Formula; Symmetry; System; Theory; Remark; Result
InGaZnO4; P2/m; oxygen–aluminum defect pair (O(i)–Al(Ga)), Ga and Zn ordered in rows, charge +1, C1 but nearly Cs symmetry, local vibrational mode: the 3rd highest of 3; r2SCAN meta-GGA; "its lab check passed, but had no case like this; a nearby empty level may soften the modes too much; may lie within the host's longitudinal optical band"; mode frequency (harmonic) 706 1/cm
elementary step Mo(OH)Cl4(ads) + H(ads) → MoCl4(ads) + H2O(ads) on tetragonal MoSi2(112) with Si termination; -; -; rev-vdW-DF2; "the surface itself rearranges; the saddle is only one stage's, and another may be higher; DFT didn't follow the whole path"; "d(Mo–O) at the transition state for the bond being cleaved 2.03 Å; O-H separation at the saddle point for the nascent bond 1.45 Å; magnitude of the imaginary vibrational wavenumber at the saddle point, slab kept rigid 1036 1/cm; q_Bader(ads) at the TS -1.67 e; ZPE(TS) − ZPE(reactant state) -0.08 eV"
ZrN; Fm-3m; under uniaxial tension along [100], all other stress components relaxed; RPBE; "the same calculation in r2SCAN missed its lab check; in r2SCAN an instability sets in before the peak"; ideal tensile strength (ITS, first local maximum in true stress) 25.4 GPa
WN(0001)/w-Al0.67Sc0.33N(0001)/WN(0001) junction in short circuit with W termination of both electrodes; -; 8 cation planes thick, ordered alloy with zigzag chains of the rarer cation, NiAs-type WN strained to fit the film, abrupt single-domain model, at the interface that the polarization points toward; r²SCAN+rVV10; not checked against measurements; "number of contacts per unit area between film Sc and electrode W atoms 25.3 per nm²; closest Sc(film)···W(electrode) contact 2.75 Å; mean separation of film Sc and electrode W atoms in contact across the interface 3.67 Å; number of contacts per unit area between film Al and electrode W atoms 21.7 per nm²; closest Al(film)···W(electrode) contact 2.89 Å; mean separation of film Al and electrode W atoms in contact across the interface 3.00 Å"
NbBe12; I4/mmm; relaxed using the r2SCAN functional; HSE06 + Boltzmann transport with a constant relaxation time; the same calculation in r2SCAN missed its lab check on Hall coefficients for a constant mean free path; "ordinary low-field Hall coefficient RH for B ∥ a at 295 K (negative for electrons) 4.78 ×10⁻¹⁰ m³/C; weak-field ordinary Hall constant at 295 K for a c-axis field (positive if hole-like) 9.12 ×10⁻¹⁰ m³/C; orientation-averaged normal Hall coefficient at 295 K (low field, negative for n-type conduction) 6.22 ×10⁻¹⁰ m³/C"
CH2CCH* dissociation to CHCCH* + H* at the (10-11) surface of ruthenium; -; -; r²SCAN+rVV10//rev-vdW-DF2; the same calculation in rev-vdW-DF2 missed its lab check; intrinsic activation energy of the surface step, from the adsorbed reactant 0.37 eV
freestanding (0001)-oriented film of wurtzite AlN (P63mc, 3 cation layers thick); -; 2×2 cell, with 1 × (N³⁻ added on the positive face and N³⁻ taken off on the negative face) per 33 Å² cell; PBEsol on r²SCAN+rVV10 geometries; "not checked against measurements; unsure, as the film's gap is nearly or fully closed in r2SCAN+rVV10; rough, as the bare film leaves this phase"; energy change relative to the bare film per pair of surface charges added (negative = favorable) 5.629 eV
diffusion of the Ni vacancy along the coincidence interface of NiAl(110) with Ru(0001); -; 8:15 coincidence cell, rotation angle 30°, Ru strained by -0.2% and -2.2%; DFT (PBEsol); "the same calculation in r2SCAN missed its lab check; an idealized interface; may depend on the cell's width"; "[1-10] migration barrier 1.58 eV; lowest-direction migration energy relative to bulk -1.06 eV; migration barrier in the easiest direction minus the bulk's, plus the segregation energy -1.40 eV"
gaseous IrCp(CO)(NCMe); -; name: (acetonitrile)(carbonyl)(cyclopentadienyl)iridium; binary-encounter-Bethe (BEB) theory on Hartree-Fock orbitals with an ωB97M-V threshold; "not checked against measurements; Hartree-Fock's electronic state may differ from DFT's"; "total cross section for ionization by electron impact at 8 eV 0.682 Å²; total cross section for ionization by electron impact at 10 eV 1.64 Å²; total cross section for ionization by electron impact at 12 eV 3.26 Å²; total cross section for ionization by electron impact at 15 eV 5.64 Å²; total cross section for ionization by electron impact at 20 eV 10.6 Å²; total cross section for ionization by electron impact at 30 eV 18.4 Å²"
Mo (110), bare; -; "MoO2Cl2 adsorbed on a full inhibitor layer of aniline (bound by aniline → C6H6N* + ½ H2; 2.6 per nm²), less one molecule per cell,, cell footprint 1.54 nm²"; transition-state theory on rev-vdW-DF2//r²SCAN+rVV10; "not checked against measurements; with estimated vibrations"; "Arrhenius activation energy of molecular desorption at 400 °C 4.99 eV; common logarithm of k_des in s⁻¹ for the molecularly adsorbed species leaving intact at 250 °C -29.9; common logarithm of k_des in s⁻¹ for the molecularly adsorbed species leaving intact at 400 °C -19.2; common logarithm of k_des in s⁻¹ for the molecularly adsorbed species leaving intact at 550 °C -12.4"
gas-phase reaction SiF2(CH3)2 → SiF2CH2 + CH4; -; -; transition-state theory on ωB97M(2)//PBE0-D3(BJ) with Lindemann falloff; the same calculation in ωB97M-V missed its lab check on main-group rates; log₁₀ of the unimolecular rate constant k_uni (s⁻¹) at 300 °C in 100 Pa of N2 -22.2
W (110), bare; -; "reaction [C5H7O2]* + Zr(NMe2)4 → NMe2* + [C5H7O2]Zr(NMe2)3* (Zr(NMe2)4 = tetrakis(dimethylamido)zirconium) at a full inhibitor layer of acetylacetone (enol) (bound by Hacac → C5H7O2* + ½ H2; 2.7 per nm²), cell footprint 1.48 nm²"; r²SCAN+rVV10; "not checked against measurements; a higher saddle may lie on the way"; "transition-state level, with the zero of energy at the separated reactants 2.20 eV; surface reaction barrier starting from the adsorbed state 2.98 eV"
W_Hf at the 180° domain wall on (010) in polar orthorhombic Hf0.5Zr0.5O2 (space group Pca2_1); -; Pbca-type DW (tetragonal-mode reversal, no polar-layer shift), alternating (001) cation planes, charge state +2, defect site (0, 0, 0) of the nonpolar parent, 53 Å² of DW per defect, DW migration with O crossing the cation plane; HSE06 on r²SCAN+rVV10 geometries; "not checked against measurements; uncorrected for its images' field, which can attract the wall"; "barrier to the wall stepping through the defect in the more favourable direction 0.961 eV; domain-wall step barrier through the defect, harder direction 1.029 eV; largest overall uphill energy for the domain wall to get past the defect, easier of the two directions 1.189 eV; overall energy barrier for the domain wall to pass the defect, harder direction 1.189 eV"
α-Co; -; interstitial helium atom (He(i)), in the energetically most favorable arrangement on its migration route; DFT (PBEsol); "a rival form or path lies close; the same calculation in RPBE missed its lab check"; "lowest eigenvalue of the elastic dipole tensor (positive for lattice expansion) 7.2 eV; second-largest principal component of the elastic dipole tensor (positive if the defect expands the lattice) 10.4 eV; P1 (elastic dipole principal values ordered P1 ≥ P2 ≥ P3, positive for dilatation of the crystal) 10.4 eV"
diamond cubic Si; Fd-3m; In on Si's site next to a vacancy of Si, charge -2, spin 1/2, about C2h symmetry, nucleus: Si with 3 Si at 2.34 to 2.38 Å and 1 In at 2.81 Å, 3.76 Å from the atom with the most spin, mean of 2 alike; PBEsol on HSE06 geometries; -; net unpaired spin inside the atomic Voronoi polyhedron 0.034 electrons
interfacial O in the Ir(111)/Ta-TaN(0001) coincidence interface (Ta-terminated TaN, WC structure type); -; one solute atom per 1.02 nm², with TaN strained 2.7% and 2.7% to fit a 16:13 surface-cell match at 13.9° rotation; DFT (PBEsol); "the same calculation in r2SCAN missed its lab check; an idealized interface, with no sites tried inside the TaN; the conductor would break within itself first"; solute-induced change in the work of separation per solute atom in the Rice-Wang model, solute on the TaN side after fracture (negative = embrittling) -3.15 eV